{"compound": "In2 O7 V2", "space_group": "Cm", "method": "r2SCAN+U", "electron band mass [m_0]": 1.80}